Calculated properties

cubic Lu$_{2}$Sn$_{2}$O$_{7}$ (Fd$\bar{3}$m), temperature: 300 by Boltzmann equation in PET-MAD, on a structure that the potential relaxed and DFT didn't → mean lattice thermal conductivity at 300 K by the Boltzmann equation in a learned potential 3.02 W/(m K), lattice thermal conductivity in its best direction at 300 K by the Boltzmann equation in a learned potential 3.02 W/(m K), lattice thermal conductivity in its worst direction at 300 K by the Boltzmann equation in a learned potential 3.02 W/(m K), ratio of the best direction's lattice thermal conductivity to the worst's at 300 K by the Boltzmann equation in a learned potential 1.00, mean lattice thermal conductivity with one isotope of each element at 300 K by the Boltzmann equation in a learned potential 3.03 W/(m K), mean width of the phonons, as a share of their frequency, at 300 K by the Boltzmann equation in a learned potential 3.49 %
rhombohedral Lu$_{2}$HfGe$_{2}$B$_{2}$O$_{12}$ (R$\bar{3}$), temperature: 300 by Boltzmann equation in PET-MAD, on a structure that the potential relaxed and DFT didn't → mean lattice thermal conductivity at 300 K by the Boltzmann equation in a learned potential 7.14 W/(m K), lattice thermal conductivity in its best direction at 300 K by the Boltzmann equation in a learned potential 8.38 W/(m K), lattice thermal conductivity in its worst direction at 300 K by the Boltzmann equation in a learned potential 4.67 W/(m K), ratio of the best direction's lattice thermal conductivity to the worst's at 300 K by the Boltzmann equation in a learned potential 1.80, mean lattice thermal conductivity with one isotope of each element at 300 K by the Boltzmann equation in a learned potential 7.22 W/(m K), mean width of the phonons, as a share of their frequency, at 300 K by the Boltzmann equation in a learned potential 1.25 %
orthorhombic SnAs$_{3}$ (Pnnm), temperature: 300 by Boltzmann equation in PET-MAD, on a structure that the potential relaxed and DFT didn't → mean lattice thermal conductivity at 300 K by the Boltzmann equation in a learned potential 9.32 W/(m K), lattice thermal conductivity in its best direction at 300 K by the Boltzmann equation in a learned potential 21.65 W/(m K), lattice thermal conductivity in its worst direction at 300 K by the Boltzmann equation in a learned potential 2.02 W/(m K), ratio of the best direction's lattice thermal conductivity to the worst's at 300 K by the Boltzmann equation in a learned potential 10.71, mean lattice thermal conductivity with one isotope of each element at 300 K by the Boltzmann equation in a learned potential 9.55 W/(m K), mean width of the phonons, as a share of their frequency, at 300 K by the Boltzmann equation in a learned potential 0.59 %
orthorhombic ScO$_{2}$H (Pnma), temperature: 300 by Boltzmann equation in PET-MAD, on a structure that the potential relaxed and DFT didn't → mean lattice thermal conductivity at 300 K by the Boltzmann equation in a learned potential 14.56 W/(m K), lattice thermal conductivity in its best direction at 300 K by the Boltzmann equation in a learned potential 23.73 W/(m K), lattice thermal conductivity in its worst direction at 300 K by the Boltzmann equation in a learned potential 9.07 W/(m K), ratio of the best direction's lattice thermal conductivity to the worst's at 300 K by the Boltzmann equation in a learned potential 2.62, mean lattice thermal conductivity with one isotope of each element at 300 K by the Boltzmann equation in a learned potential 14.58 W/(m K), mean width of the phonons, as a share of their frequency, at 300 K by the Boltzmann equation in a learned potential 1.53 %
hexagonal LiLuFeH$_{6}$ (P6$_{3}$mc), temperature: 300 by Boltzmann equation in PET-MAD, on a structure that the potential relaxed and DFT didn't → mean lattice thermal conductivity at 300 K by the Boltzmann equation in a learned potential 8.16 W/(m K), lattice thermal conductivity in its best direction at 300 K by the Boltzmann equation in a learned potential 8.43 W/(m K), lattice thermal conductivity in its worst direction at 300 K by the Boltzmann equation in a learned potential 8.02 W/(m K), ratio of the best direction's lattice thermal conductivity to the worst's at 300 K by the Boltzmann equation in a learned potential 1.05, mean lattice thermal conductivity with one isotope of each element at 300 K by the Boltzmann equation in a learned potential 8.20 W/(m K), mean width of the phonons, as a share of their frequency, at 300 K by the Boltzmann equation in a learned potential 3.20 %
TaFeAs (F-43m), temperature: 300 by Boltzmann equation in PET-MAD, on a structure that the potential relaxed and DFT didn't → mean lattice thermal conductivity at 300 K by the Boltzmann equation in a learned potential 23.18 W/(m K), lattice thermal conductivity in its best direction at 300 K by the Boltzmann equation in a learned potential 23.18 W/(m K), lattice thermal conductivity in its worst direction at 300 K by the Boltzmann equation in a learned potential 23.18 W/(m K), ratio of the best direction's lattice thermal conductivity to the worst's at 300 K by the Boltzmann equation in a learned potential 1.00, mean lattice thermal conductivity with one isotope of each element at 300 K by the Boltzmann equation in a learned potential 23.26 W/(m K), mean width of the phonons, as a share of their frequency, at 300 K by the Boltzmann equation in a learned potential 0.50 %
trigonal CsAu$_{3}$S$_{2}$ (P$\bar{3}$m1), temperature: 300 by Boltzmann equation in PET-MAD, on a structure that the potential relaxed and DFT didn't → mean lattice thermal conductivity at 300 K by the Boltzmann equation in a learned potential 0.39 W/(m K), lattice thermal conductivity in its best direction at 300 K by the Boltzmann equation in a learned potential 0.48 W/(m K), lattice thermal conductivity in its worst direction at 300 K by the Boltzmann equation in a learned potential 0.22 W/(m K), ratio of the best direction's lattice thermal conductivity to the worst's at 300 K by the Boltzmann equation in a learned potential 2.21, mean lattice thermal conductivity with one isotope of each element at 300 K by the Boltzmann equation in a learned potential 0.39 W/(m K), mean width of the phonons, as a share of their frequency, at 300 K by the Boltzmann equation in a learned potential 5.74 %
rhombohedral BaV$_{2}$P$_{2}$O$_{8}$ (R$\bar{3}$), temperature: 300 by Boltzmann equation in PET-OMat, on a structure that the potential relaxed and DFT didn't → mean lattice thermal conductivity at 300 K by the Boltzmann equation in a learned potential 2.16 W/(m K), lattice thermal conductivity in its best direction at 300 K by the Boltzmann equation in a learned potential 2.72 W/(m K), lattice thermal conductivity in its worst direction at 300 K by the Boltzmann equation in a learned potential 1.03 W/(m K), ratio of the best direction's lattice thermal conductivity to the worst's at 300 K by the Boltzmann equation in a learned potential 2.64, mean lattice thermal conductivity with one isotope of each element at 300 K by the Boltzmann equation in a learned potential 2.17 W/(m K), mean width of the phonons, as a share of their frequency, at 300 K by the Boltzmann equation in a learned potential 2.75 %
trigonal CsLuMg$_{2}$Se$_{4}$ (P$\bar{3}$m1), temperature: 300 by Boltzmann equation in PET-MAD, on a structure that the potential relaxed and DFT didn't → mean lattice thermal conductivity at 300 K by the Boltzmann equation in a learned potential 4.15 W/(m K), lattice thermal conductivity in its best direction at 300 K by the Boltzmann equation in a learned potential 5.21 W/(m K), lattice thermal conductivity in its worst direction at 300 K by the Boltzmann equation in a learned potential 2.03 W/(m K), ratio of the best direction's lattice thermal conductivity to the worst's at 300 K by the Boltzmann equation in a learned potential 2.57, mean lattice thermal conductivity with one isotope of each element at 300 K by the Boltzmann equation in a learned potential 4.30 W/(m K), mean width of the phonons, as a share of their frequency, at 300 K by the Boltzmann equation in a learned potential 1.30 %
MgHf6TiCo6NiSb8 (R3m), temperature: 300 by Boltzmann equation in PET-MAD, on a structure that the potential relaxed and DFT didn't → mean lattice thermal conductivity at 300 K by the Boltzmann equation in a learned potential 4.84 W/(m K), lattice thermal conductivity in its best direction at 300 K by the Boltzmann equation in a learned potential 6.35 W/(m K), lattice thermal conductivity in its worst direction at 300 K by the Boltzmann equation in a learned potential 1.83 W/(m K), ratio of the best direction's lattice thermal conductivity to the worst's at 300 K by the Boltzmann equation in a learned potential 3.46, mean lattice thermal conductivity with one isotope of each element at 300 K by the Boltzmann equation in a learned potential 4.88 W/(m K), mean width of the phonons, as a share of their frequency, at 300 K by the Boltzmann equation in a learned potential 0.79 %
rhombohedral SrCaO$_{2}$ (R$\bar{3}$m), temperature: 300, grain: 20 by Boltzmann equation in PET-MAD, on a structure that the potential relaxed and DFT didn't → mean lattice thermal conductivity at 300 K by the Boltzmann equation in a learned potential 8.14 W/(m K), lattice thermal conductivity in its best direction at 300 K by the Boltzmann equation in a learned potential 8.32 W/(m K), lattice thermal conductivity in its worst direction at 300 K by the Boltzmann equation in a learned potential 7.79 W/(m K), ratio of the best direction's lattice thermal conductivity to the worst's at 300 K by the Boltzmann equation in a learned potential 1.07, mean lattice thermal conductivity with one isotope of each element at 300 K by the Boltzmann equation in a learned potential 8.19 W/(m K), mean width of the phonons, as a share of their frequency, at 300 K by the Boltzmann equation in a learned potential 2.58 %
trigonal BiRh$_{3}$S$_{6}$ (P$\bar{3}$1c), temperature: 300 by Boltzmann equation in PET-MAD, on a structure that the potential relaxed and DFT didn't → mean lattice thermal conductivity at 300 K by the Boltzmann equation in a learned potential 5.38 W/(m K), lattice thermal conductivity in its best direction at 300 K by the Boltzmann equation in a learned potential 7.21 W/(m K), lattice thermal conductivity in its worst direction at 300 K by the Boltzmann equation in a learned potential 1.72 W/(m K), ratio of the best direction's lattice thermal conductivity to the worst's at 300 K by the Boltzmann equation in a learned potential 4.19, mean lattice thermal conductivity with one isotope of each element at 300 K by the Boltzmann equation in a learned potential 5.39 W/(m K), mean width of the phonons, as a share of their frequency, at 300 K by the Boltzmann equation in a learned potential 1.26 %
monoclinic Cd$_{4}$SiAs$_{4}$ (P2$_{1}$), temperature: 300 by Boltzmann equation in PET-MAD, on a structure that the potential relaxed and DFT didn't → mean lattice thermal conductivity at 300 K by the Boltzmann equation in a learned potential 0.28 W/(m K), lattice thermal conductivity in its best direction at 300 K by the Boltzmann equation in a learned potential 0.31 W/(m K), lattice thermal conductivity in its worst direction at 300 K by the Boltzmann equation in a learned potential 0.24 W/(m K), ratio of the best direction's lattice thermal conductivity to the worst's at 300 K by the Boltzmann equation in a learned potential 1.28, mean lattice thermal conductivity with one isotope of each element at 300 K by the Boltzmann equation in a learned potential 0.28 W/(m K), mean width of the phonons, as a share of their frequency, at 300 K by the Boltzmann equation in a learned potential 7.89 %
cubic LaSc$_{3}$O$_{6}$ (Ia$\bar{3}$), temperature: 300 by Boltzmann equation in PET-MAD, on a structure that the potential relaxed and DFT didn't → mean lattice thermal conductivity at 300 K by the Boltzmann equation in a learned potential 1.50 W/(m K), lattice thermal conductivity in its best direction at 300 K by the Boltzmann equation in a learned potential 1.50 W/(m K), lattice thermal conductivity in its worst direction at 300 K by the Boltzmann equation in a learned potential 1.50 W/(m K), ratio of the best direction's lattice thermal conductivity to the worst's at 300 K by the Boltzmann equation in a learned potential 1.00, mean lattice thermal conductivity with one isotope of each element at 300 K by the Boltzmann equation in a learned potential 1.50 W/(m K), mean width of the phonons, as a share of their frequency, at 300 K by the Boltzmann equation in a learned potential 7.11 %
cubic CsBa$_{3}$VAs$_{4}$ (P$\bar{4}$3n), temperature: 300 by Boltzmann equation in PET-MAD, on a structure that the potential relaxed and DFT didn't → mean lattice thermal conductivity at 300 K by the Boltzmann equation in a learned potential 0.67 W/(m K), lattice thermal conductivity in its best direction at 300 K by the Boltzmann equation in a learned potential 0.67 W/(m K), lattice thermal conductivity in its worst direction at 300 K by the Boltzmann equation in a learned potential 0.67 W/(m K), ratio of the best direction's lattice thermal conductivity to the worst's at 300 K by the Boltzmann equation in a learned potential 1.00, mean lattice thermal conductivity with one isotope of each element at 300 K by the Boltzmann equation in a learned potential 0.67 W/(m K), mean width of the phonons, as a share of their frequency, at 300 K by the Boltzmann equation in a learned potential 2.73 %
cubic Zn$_{4}$SeS$_{3}$ (P$\bar{4}$3m), temperature: 300 by Boltzmann equation in PET-MAD, on a structure that the potential relaxed and DFT didn't → mean lattice thermal conductivity at 300 K by the Boltzmann equation in a learned potential 21.84 W/(m K), lattice thermal conductivity in its best direction at 300 K by the Boltzmann equation in a learned potential 21.84 W/(m K), lattice thermal conductivity in its worst direction at 300 K by the Boltzmann equation in a learned potential 21.84 W/(m K), ratio of the best direction's lattice thermal conductivity to the worst's at 300 K by the Boltzmann equation in a learned potential 1.00, mean lattice thermal conductivity with one isotope of each element at 300 K by the Boltzmann equation in a learned potential 23.32 W/(m K), mean width of the phonons, as a share of their frequency, at 300 K by the Boltzmann equation in a learned potential 1.60 %
monoclinic Ag$_{3}$Cu$_{8}$AuO$_{6}$ (C2/m), temperature: 300 by Boltzmann equation in PET-MAD, on a structure that the potential relaxed and DFT didn't → mean lattice thermal conductivity at 300 K by the Boltzmann equation in a learned potential 1.61 W/(m K), lattice thermal conductivity in its best direction at 300 K by the Boltzmann equation in a learned potential 1.73 W/(m K), lattice thermal conductivity in its worst direction at 300 K by the Boltzmann equation in a learned potential 1.39 W/(m K), ratio of the best direction's lattice thermal conductivity to the worst's at 300 K by the Boltzmann equation in a learned potential 1.25, mean lattice thermal conductivity with one isotope of each element at 300 K by the Boltzmann equation in a learned potential 1.62 W/(m K), mean width of the phonons, as a share of their frequency, at 300 K by the Boltzmann equation in a learned potential 3.81 %
α-Zn$_{3}$P$_{2}$ (P4$_{2}$/nmc), temperature: 300 by Boltzmann equation in PET-MAD, on a structure that the potential relaxed and DFT didn't → mean lattice thermal conductivity at 300 K by the Boltzmann equation in a learned potential 0.75 W/(m K), lattice thermal conductivity in its best direction at 300 K by the Boltzmann equation in a learned potential 0.84 W/(m K), lattice thermal conductivity in its worst direction at 300 K by the Boltzmann equation in a learned potential 0.57 W/(m K), ratio of the best direction's lattice thermal conductivity to the worst's at 300 K by the Boltzmann equation in a learned potential 1.46, mean lattice thermal conductivity with one isotope of each element at 300 K by the Boltzmann equation in a learned potential 0.75 W/(m K), mean width of the phonons, as a share of their frequency, at 300 K by the Boltzmann equation in a learned potential 7.00 %
orthorhombic HgAs$_{2}$ (Pna2$_{1}$), temperature: 300 by Boltzmann equation in PET-MAD, on a structure that the potential relaxed and DFT didn't → mean lattice thermal conductivity at 300 K by the Boltzmann equation in a learned potential 0.75 W/(m K), mean lattice thermal conductivity with one isotope of each element at 300 K by the Boltzmann equation in a learned potential 0.75 W/(m K), mean width of the phonons, as a share of their frequency, at 300 K by the Boltzmann equation in a learned potential 4.68 %, share of the lattice thermal conductivity that is tunnelling between modes at 300 K by the Boltzmann equation in a learned potential 9.31 %, share of the heat-carrying phonons' scattering that is by four-phonon collisions at 300 K by the Boltzmann equation in a learned potential 24.0 %, free path beyond which half of the heat is carried at 300 K by the Boltzmann equation in a learned potential 59.5 nm
rhombohedral NaScSe$_{2}$ (R$\bar{3}$m), temperature: 300 by Boltzmann equation in PET-MAD, on a structure that the potential relaxed and DFT didn't → mean lattice thermal conductivity at 300 K by the Boltzmann equation in a learned potential 5.21 W/(m K), lattice thermal conductivity in its best direction at 300 K by the Boltzmann equation in a learned potential 6.64 W/(m K), lattice thermal conductivity in its worst direction at 300 K by the Boltzmann equation in a learned potential 2.35 W/(m K), ratio of the best direction's lattice thermal conductivity to the worst's at 300 K by the Boltzmann equation in a learned potential 2.83, mean lattice thermal conductivity with one isotope of each element at 300 K by the Boltzmann equation in a learned potential 5.33 W/(m K), mean width of the phonons, as a share of their frequency, at 300 K by the Boltzmann equation in a learned potential 1.80 %
orthorhombic IrGeAs (Pmn2$_{1}$), temperature: 300 by Boltzmann equation in PET-MAD, on a structure that the potential relaxed and DFT didn't → mean lattice thermal conductivity at 300 K by the Boltzmann equation in a learned potential 17.06 W/(m K), lattice thermal conductivity in its best direction at 300 K by the Boltzmann equation in a learned potential 19.73 W/(m K), lattice thermal conductivity in its worst direction at 300 K by the Boltzmann equation in a learned potential 15.54 W/(m K), ratio of the best direction's lattice thermal conductivity to the worst's at 300 K by the Boltzmann equation in a learned potential 1.27, mean lattice thermal conductivity with one isotope of each element at 300 K by the Boltzmann equation in a learned potential 17.51 W/(m K), mean width of the phonons, as a share of their frequency, at 300 K by the Boltzmann equation in a learned potential 0.54 %
trigonal BaAlSiH (P3m1), temperature: 300 by Boltzmann equation in PET-MAD, on a structure that the potential relaxed and DFT didn't → mean lattice thermal conductivity at 300 K by the Boltzmann equation in a learned potential 10.12 W/(m K), lattice thermal conductivity in its best direction at 300 K by the Boltzmann equation in a learned potential 11.31 W/(m K), lattice thermal conductivity in its worst direction at 300 K by the Boltzmann equation in a learned potential 7.74 W/(m K), ratio of the best direction's lattice thermal conductivity to the worst's at 300 K by the Boltzmann equation in a learned potential 1.46, mean lattice thermal conductivity with one isotope of each element at 300 K by the Boltzmann equation in a learned potential 10.25 W/(m K), mean width of the phonons, as a share of their frequency, at 300 K by the Boltzmann equation in a learned potential 1.05 %
monoclinic Mg$_{3}$V$_{2}$F$_{10}$ (C2/m), temperature: 300 by Boltzmann equation in PET-OMat, on a structure that the potential relaxed and DFT didn't → mean lattice thermal conductivity at 300 K by the Boltzmann equation in a learned potential 9.08 W/(m K), lattice thermal conductivity in its best direction at 300 K by the Boltzmann equation in a learned potential 14.76 W/(m K), lattice thermal conductivity in its worst direction at 300 K by the Boltzmann equation in a learned potential 5.99 W/(m K), ratio of the best direction's lattice thermal conductivity to the worst's at 300 K by the Boltzmann equation in a learned potential 2.47, mean lattice thermal conductivity with one isotope of each element at 300 K by the Boltzmann equation in a learned potential 9.12 W/(m K), mean width of the phonons, as a share of their frequency, at 300 K by the Boltzmann equation in a learned potential 1.59 %
cubic Mg$_{4}$GeSiO$_{8}$ (F$\bar{4}$3m), temperature: 300 by Boltzmann equation in PET-MAD, on a structure that the potential relaxed and DFT didn't → mean lattice thermal conductivity at 300 K by the Boltzmann equation in a learned potential 22.07 W/(m K), lattice thermal conductivity in its best direction at 300 K by the Boltzmann equation in a learned potential 22.07 W/(m K), lattice thermal conductivity in its worst direction at 300 K by the Boltzmann equation in a learned potential 22.07 W/(m K), ratio of the best direction's lattice thermal conductivity to the worst's at 300 K by the Boltzmann equation in a learned potential 1.00, mean lattice thermal conductivity with one isotope of each element at 300 K by the Boltzmann equation in a learned potential 22.78 W/(m K), mean width of the phonons, as a share of their frequency, at 300 K by the Boltzmann equation in a learned potential 0.89 %